First-principles data

Q: What does r2SCAN+rVV10 give for BF3 adsorbed on bare θ-TaN(0001), ending in Ta (coverage 1.12 per nm², intact) (remark: the surface is metastable, as it has a lower form)?
A: The net Bader charge on the adsorbate is -1.08 e and the work function change on adsorption is -0.14 eV.

Q: What does PBE0-D3(BJ) on a saddle from the learned potential OrbMol-v2 give for the gas-phase oxidative addition of H2 to Cu(acac) to form CuH2(acac) (acac: acetylacetonate) (remark: not checked against measurements; DFT didn't confirm this saddle)?
A: The transition-state electronic energy relative to the separated reactants (triplet path, step 1 of 2) is 227.6 kJ/mol and the transition-state electronic energy relative to the separated reactants (triplet path, step 2 of 2) is 279.7 kJ/mol.

Q: What does DFT (r2SCAN) give for an In atom (bonded to 5 O; to 6 O without the defect; 2.31 Å from the defect) at an O vacancy (charge 0; the missing O was bonded to 1 In and 2 Ga; nearest metals Ga at 1.5 Å, Ga at 1.6 Å, In at 2.3 Å, Zn at 3.1 Å and Ga at 3.4 Å) in a-In–Ga–Zn–O with cation ratio In:Ga:Zn = 1:1:2 (remark: not checked against measurements; a learned potential made the glass; with the core hole its sign may differ)?
A: The initial-state In 1s binding-energy shift (relative to its element's mean in the defect-free film) is 0.23 eV and the initial-state In 1s binding-energy shift (relative to the same atom without the defect) is 0.45 eV.

Q: What does transition-state theory on HSE06-D3(BJ)//r2SCAN+rVV10 give for the reaction O-H* + AlMe2(OiPr) → O-AlMe(OiPr)* + CH4 (AlMe2(OiPr) = isopropoxodimethylaluminium) at a full inhibitor layer of bis(dimethylamino)dimethylsilane (bound by SiMe2(NMe2)2 + H* → SiC4H12N* + C2H7N; 1.8 per nm²), less one molecule per cell, on amorphous Al2O3 with 7.2×10¹⁴ OH/cm² (1.11 nm² supercell, gas pressure 10 Pa) (remark: not checked against measurements; one patch of a glass that a learned potential made; the slab has a lower form; with estimated vibrations)?
A: The log10 of the net rate per site in s⁻¹, ignoring competing reactions (150 °C) is 4.4, the log10 of the net rate per site in s⁻¹, ignoring competing reactions (250 °C) is 4.3 and the log10 of the net rate per site in s⁻¹, ignoring competing reactions (350 °C) is 4.3.

Q: What does DFT (PBEsol) give for the band of the antisymmetric deformation of CH3 bonded to Si (2 modes per cell) at the reacting site after the step SiH3CH3(g) → SiH2CH3* + H* (at neighbouring atoms of two dimers in one row (bare Ge and bare Ge)) on clean 2×1-reconstructed Si(001) surface (computational cell 2.4 nm² in area) (remark: the product may have lower forms)?
A: The harmonic wavenumber (intensity-weighted mean) is 1371 cm-1.

Task: estimate the ωB97X-D3(BJ) result for the gas-phase ligand exchange Co(CH2CHCH2)(CO)3 + BH3 → CoH(CO)3 + BH2CH2CHCH2.
Answer: transition-state entropy at 298 K and 1 bar (relative to the separated reactants, singlet path, step 1 of 2) -153.8 J/(mol K) and zero-point contribution to the transition-state enthalpy (relative to the separated reactants, singlet path, step 1 of 2) 11.0 kJ/mol

Task: estimate the r2SCAN with spin–orbit coupling result for rhombohedral Al5Mo (space group R-3c) (remark: not checked against measurements).
Answer: ballistic conductance per area (across the (0001) plane) 0.377 ×10¹⁵ S/m², ballistic conductance per area (across the (10-10) plane) 0.345 ×10¹⁵ S/m², ballistic conductance per area (across the (11-20) plane) 0.341 ×10¹⁵ S/m², ballistic conductance per area (across the (10-11) plane) 0.347 ×10¹⁵ S/m² and ballistic conductance per area (mean over all planes) 0.350 ×10¹⁵ S/m²

Task: estimate the r2SCAN+rVV10 result for TiO2 (anatase) (101) surface, clean before treatment, with O loss of 7.8 atoms/nm² compensated by 2 Cl per lost O (periodic surface cell, 1.16 nm² in area) (remark: a rebuilt layer, which a real surface needn't reach).
Answer: mean Bader charge before the modification (surface Ti bonded to 1 Cl of the added atoms) 2.34 e, mean Bader charge after the modification (surface Ti bonded to 1 Cl of the added atoms) 2.31 e, mean length of the intact back bonds to O before the modification (surface Ti bonded to 1 Cl of the added atoms) 1.962 Å and mean length of the intact back bonds to O after the modification (surface Ti bonded to 1 Cl of the added atoms) 1.939 Å